Task: estimate the LDA result for InGaSb2Se2Te4 (Pm) (remark: doubtful: it includes the strain energy of another functional's geometry).
Answer: formation energy referenced to the R3m phases of InSbSeTe2 and GaSbSeTe2 1.112 meV per atom